Simulation summary

According to harmonic transition-state theory on r2SCAN+rVV10//rev-vdW-DF2, the dissociation step *CH₃C → *CH₃ + *C on the (10-15) facet of Ru (remark: the same calculation in rev-vdW-DF2 missed its lab check on barriers) has a log10 of the rate constant of the forward reaction in s⁻¹ at 200 °C of 1.3, a log10 of the rate constant of the forward reaction in s⁻¹ at 300 °C of 3.3, a log10 of the rate constant of the forward reaction in s⁻¹ at 400 °C of 4.7 and a common logarithm of the rate constant of the back reaction in s⁻¹ per site, at 300 °C and unit coverages of 1.1.
According to r2SCAN+rVV10//rev-vdW-DF2, the reaction Al(N(CH3)2)3* + Ti(N(CH3)2)2Cl2* → Al(N(CH3)2)3Cl* + Ti(N(CH3)2)2Cl* on Al-terminated γ-TiAl(110) (remark: the same calculation in rev-vdW-DF2 missed its lab check; the slab's lower magnetic state isn't used) has a reaction barrier referenced to the separately adsorbed reactants of 1.71 eV.
According to ωB97M(2)//PBE0-D3(BJ), the gas-phase reaction ZrCp(OiPr)3 → ZrCp(OH)(OiPr)2 + propene (remark: not checked against measurements) has a reaction enthalpy ΔHr at T = 298 K of 74.9 kJ mol⁻¹.
At the r2SCAN on r2SCAN+rVV10 geometries level, one CO2 molecule in SiO₂ glass with six Si atoms per OH group (represented by Si₃₆O₇₅H₆) (at one cell's limiting aperture, a ring window of 9 Si and 9 O atoms, centered 1.22 Å from the closest atom of the undeformed glass, nearest contact C–O 2.44 Å) (remark: not checked against measurements; the glass is a bond-switching model; a lower path may be missing) shows a permeation activation energy EP (maximum along the most favorable pathway through the glass, measured from the free gas) of 1.52 eV and a diffusion barrier (highest point on the lowest-barrier path through the glass, relative to the lowest-energy site) of 1.73 eV.
At the r2SCAN+rVV10 level, the (011) surface of non-polar orthorhombic (Pbcn) ZrO2 (with water at a chemical potential of -1.5 eV from a free molecule's energy at 0 K, lowest termination found) (remark: this method missed its lab check; the Pbcn crystal isn't quite a minimum) shows a surface energy of 1.66 J/m².
At the r2SCAN+rVV10 level, mixed H/F-terminated Si(111), made from the one-H-per-top-Si-atom surface by replacing 7.8 H per nm² with F (surface unit cell of 1.15 nm²) (remark: from a provisional projection) shows an avg. ICOHP (Si–Si back bonds, intact), before modification, surface Si binding 1 added F of -5.55 eV and a ⟨ICOHP⟩ of intact Si–Si backbonds, after modification, surface Si with 1 added F of -5.70 eV.
At the HSE06 hybrid DFT level, a substitutional Ta impurity at the Sn site (TaSn) in tetragonal SnO (remark: a further charge may be stable; a charge may not be stable; this method missed its lab check) shows a maximum stable charge state of 2 e.
According to RPBE//rev-vdW-DF2, CH₂CC(ads) on Ni(111) (remark: the same calculation in rev-vdW-DF2 missed its lab check) has a formation energy w.r.t. CH₄(g) + H₂(g) of 4.74 eV.
According to r2SCAN-D4/SMD//B3LYP-D4, the aqueous cleavage of the Si-O bond of Si(OH)2-O in the ring Si(OH)2O(Si(OH)2O)2 (a cluster model of strained SiO2) by acid hydrolysis with H3O⁺ (plus 3 explicit H2O, etchant conc. 1 M, proceeding associatively) (remark: this method missed its lab check; the change with temperature is unreliable; probably too high, as the hydronium must stay beside the bond) has a log₁₀(k_TST/s⁻¹) per bond (80 °C, [etchant] = 1 M) of -1.7 and a log₁₀(k_TST/s⁻¹) per bond (160 °C, [etchant] = 1 M) of -1.0.
According to PBEsol + a wind-force scattering model, the exchange of a solute Rh atom with a neighboring Mo vacancy in Mo in Im-3m (jump vector (0.5, 0.5, 0.5) in fractional coordinates, jump length 2.73 Å) (remark: the same calculation in r2SCAN missed its lab check; its sign is often wrong in transition metals) has a wind effective valence times resistivity, K, with the current parallel to the atomic jump (negative sign for a wind force along the electron flow) of -202 μΩ cm.
According to PBEsol on r2SCAN+rVV10 geometries, perovskite SrTiO₃:La,Al (1 La_Sr + 1 Al_Ti per 4 f.u.) (lowest arrangement found, (111) film at 0% biaxial strain, space group P1, pseudocubic axes a ≤ b ≤ c) (remark: not checked against measurements; for one orientation of the dopants) has a mean Born effective charge Z*aa of Ti of 6.35 e, an average Born effective charge of Ti along the b axis of 6.61 e, a mean cc component of the Born effective charge tensor of Ti of 6.46 e, a mean Born effective charge Z*aa of Al of 3.92 e, an average Born effective charge of Al along the b axis of 3.85 e and a mean cc component of the Born effective charge tensor of Al of 3.98 e.
At the r2SCAN meta-GGA level, the recoil ejection of O from the surface of α-cristobalite SiO2(101) with 4.9 F per nm² (kick along the outward normal to the O atom, which has 2 O-Si bonds to the surface and lies 1.42 Å below the highest atom, 1.63 nm² cell at 0 K) shows a mean length of its O-Si bonds to the surface (before the kick) of 1.61 Å, a pre-recoil Bader charge QB of the O that receives the kick of -1.61 e and a pre-recoil average Bader net charge of the silicon atoms bonded to it of 3.24 e.